Calculated properties

Q: What does r2SCAN meta-GGA give for Pb3Si [P3m1]?
A: The formation energy from the elements is 0.39 eV atom⁻¹.